Relaxed structures from a DFT study of the etch step (*Ge)SiH(OH)2 → *GeH + Si(OH)2(g) (Si(OH)2 leaving) on Ge(111), with one H on each top Ge atom

They can include metastable forms, forms that only their symmetry keeps from distorting, and reference structures, such as a clean host or a free molecule. Many lattices were held, and may come from another functional. Learned potentials proposed many of the starting structures, and made any amorphous part.

A slab (54 Ge, 20 H, 2 O and 1 Si atoms), relaxed in r2SCAN+rVV10 with the first 27 atoms held:
77
Lattice="11.9997 0 0 -5.9999 10.3921 0 0 0 27.5" pbc="T T F"
H 0 0 6
H 4 0 6
H 8 0 6
H -2 3.464 6
H 2 3.464 6
H 6 3.464 6
H -4 6.928 6
H 0 6.928 6
H 4 6.928 6
Ge 0 0 7.541
Ge 4 0 7.541
Ge 8 0 7.541
Ge -2 3.464 7.541
Ge 2 3.464 7.541
Ge 6 3.464 7.541
Ge -4 6.928 7.541
Ge 0 6.928 7.541
Ge 4 6.928 7.541
Ge 0 2.309 8.358
Ge 4 2.309 8.358
Ge 8 2.309 8.358
Ge -2 5.773 8.358
Ge 2 5.773 8.358
Ge 6 5.773 8.358
Ge -4 9.237 8.358
Ge 0 9.237 8.358
Ge 4 9.237 8.358
Ge -0.003 2.309 10.795
Ge 4 2.309 10.792
Ge 8.002 2.311 10.797
Ge -1.999 5.773 10.795
Ge 1.999 5.775 10.795
Ge 6.002 5.773 10.796
Ge -4.002 9.235 10.795
Ge 0.001 9.237 10.793
Ge 3.999 9.237 10.797
Ge 2 1.154 11.604
Ge 6.001 1.155 11.608
Ge 10 1.152 11.619
Ge 0.002 4.617 11.614
Ge 4.001 4.618 11.606
Ge 8.003 4.62 11.62
Ge -1.999 8.083 11.609
Ge 2 8.084 11.614
Ge 5.999 8.08 11.62
Ge 2.006 1.154 14.045
Ge 3.995 4.633 14.047
Ge 6.006 1.147 14.051
Ge 9.996 1.153 14.065
Ge 0.001 4.619 14.058
Ge 8.01 4.624 14.067
Ge -1.999 8.081 14.051
Ge 2.007 8.078 14.057
Ge 5.987 8.066 14.065
Ge 2.005 3.462 14.837
Ge 5.999 3.465 14.818
Ge 0.002 6.929 14.843
Ge -5.993 10.387 14.829
Ge -1.995 10.391 14.833
Ge -1.992 3.46 14.855
Ge -3.997 6.933 14.855
Ge 3.99 6.922 14.894
Ge 2.002 10.385 14.859
H 0.039 0.012 16.386
H 4.014 0.005 16.383
H 7.993 -0.001 16.407
H -1.985 3.454 16.405
H 2.011 3.454 16.388
H 5.995 3.455 16.379
H -3.982 6.938 16.405
H -0.007 6.926 16.392
H 5.431 5.135 17.348
Si 4.048 6.939 17.283
H 5.136 8.882 17.58
O 5.272 5.974 17.793
O 4.315 8.452 17.839
H 2.739 6.552 17.858

A slab (54 Ge, 20 H, 2 O and 1 Si atoms), relaxed in r2SCAN+rVV10 with the first 27 atoms held:
77
Lattice="11.9997 0 0 -5.9999 10.3921 0 0 0 27.5" pbc="T T F"
H 0 0 6
H 4 0 6
H 8 0 6
H -2 3.464 6
H 2 3.464 6
H 6 3.464 6
H -4 6.928 6
H 0 6.928 6
H 4 6.928 6
Ge 0 0 7.541
Ge 4 0 7.541
Ge 8 0 7.541
Ge -2 3.464 7.541
Ge 2 3.464 7.541
Ge 6 3.464 7.541
Ge -4 6.928 7.541
Ge 0 6.928 7.541
Ge 4 6.928 7.541
Ge 0 2.309 8.358
Ge 4 2.309 8.358
Ge 8 2.309 8.358
Ge -2 5.773 8.358
Ge 2 5.773 8.358
Ge 6 5.773 8.358
Ge -4 9.237 8.358
Ge 0 9.237 8.358
Ge 4 9.237 8.358
Ge -0.008 2.304 10.795
Ge 4.008 2.315 10.799
Ge 8 2.307 10.795
Ge -2.011 5.778 10.786
Ge 2.008 5.789 10.793
Ge 6.005 5.787 10.794
Ge -4.013 9.218 10.803
Ge 0.015 9.227 10.799
Ge 4.001 9.225 10.798
Ge 6.002 1.146 11.609
Ge 9.997 1.144 11.614
Ge 2.005 1.152 11.594
Ge 0.001 4.623 11.576
Ge 4.005 4.628 11.611
Ge 7.999 4.616 11.611
Ge -1.994 8.084 11.602
Ge 2.011 8.082 11.659
Ge 5.989 8.079 11.666
Ge -0.054 4.665 14.023
Ge -1.999 8.062 14.038
Ge 2.013 1.096 14.061
Ge 6.021 1.138 14.051
Ge 9.993 1.144 14.058
Ge 8.012 4.635 14.056
Ge 4.068 4.815 14.072
Ge 2.138 8.01 14.11
Ge 5.886 7.996 14.123
Ge 2.044 3.509 14.487
Ge 9.998 3.448 14.838
Ge 5.995 3.466 14.781
Ge 7.982 6.948 14.838
Ge 0.042 6.969 14.824
Ge 2.008 10.347 14.84
Ge 5.986 10.346 14.819
Ge -1.965 10.361 14.842
Ge 4 6.934 15.386
H 6.04 3.491 16.35
H 1.93 3.743 16.299
H 8.006 0.016 16.391
H -1.965 3.476 16.388
H -3.958 6.914 16.389
H -0.015 6.89 16.373
H -1.986 10.323 16.388
H -5.993 10.39 16.384
H 4.532 2.975 17.163
H 0.999 1.245 17.379
O 3.783 2.469 17.512
Si 2.303 3.089 17.669
O 1.195 1.969 17.988
H 2.164 4.173 18.651

A slab (54 Ge, 20 H, 2 O and 1 Si atoms), relaxed in r2SCAN+rVV10 with the first 27 atoms held:
77
Lattice="11.9997 0 0 -5.9999 10.3921 0 0 0 27.5" pbc="T T F"
H 0 0 6
H 4 0 6
H 8 0 6
H -2 3.464 6
H 2 3.464 6
H 6 3.464 6
H -4 6.928 6
H 0 6.928 6
H 4 6.928 6
Ge 0 0 7.541
Ge 4 0 7.541
Ge 8 0 7.541
Ge -2 3.464 7.541
Ge 2 3.464 7.541
Ge 6 3.464 7.541
Ge -4 6.928 7.541
Ge 0 6.928 7.541
Ge 4 6.928 7.541
Ge 0 2.309 8.358
Ge 4 2.309 8.358
Ge 8 2.309 8.358
Ge -2 5.773 8.358
Ge 2 5.773 8.358
Ge 6 5.773 8.358
Ge -4 9.237 8.358
Ge 0 9.237 8.358
Ge 4 9.237 8.358
Ge 0 2.31 10.796
Ge 4.001 2.312 10.795
Ge 8.001 2.308 10.795
Ge -1.998 5.774 10.795
Ge 2 5.776 10.8
Ge 6 5.774 10.795
Ge -3.998 9.237 10.788
Ge 0.004 9.235 10.797
Ge 3.997 9.235 10.797
Ge 2.002 1.152 11.605
Ge 6.001 1.153 11.613
Ge 10.002 1.152 11.613
Ge 0.001 4.618 11.619
Ge 4.001 4.62 11.62
Ge 8.002 4.617 11.609
Ge -2 8.084 11.61
Ge 2.002 8.082 11.634
Ge 6.004 8.084 11.605
Ge 2.003 1.142 14.045
Ge 6.012 8.086 14.045
Ge 6.003 1.149 14.058
Ge 10.004 1.153 14.057
Ge -0.002 4.623 14.065
Ge 4.009 4.612 14.07
Ge 8.006 4.615 14.052
Ge -1.996 8.08 14.051
Ge 1.998 8.083 14.082
Ge 1.998 3.449 14.821
Ge -1.996 3.46 14.849
Ge 6.014 3.456 14.846
Ge -3.994 6.924 14.838
Ge 4.017 6.932 14.826
Ge -5.996 10.389 14.846
Ge -1.997 10.388 14.845
Ge 8.006 0.003 14.855
Ge -0.002 6.928 14.861
H 4.001 0.001 16.395
H 8.009 0.01 16.405
H 1.981 3.43 16.378
H 6.025 3.457 16.396
H 10 3.457 16.399
H -0.026 6.936 16.406
H 8.001 6.919 16.389
H 4.064 6.965 16.373
H -5.987 10.389 16.397
H 4.478 5.304 17.67
O 3.987 4.698 18.237
Si 2.351 4.98 18.339
O 1.925 3.767 19.363
H 2.627 3.177 19.663
